Computed values

MACE-MPA-0 (machine-learned potential) gives sinoite (Si2N2O) (+2% biaxial strain in the (100) plane) an energy relative to the unstrained cell of 8.615 meV/atom and a mean in-plane stress, positive in tension of 5.668 GPa.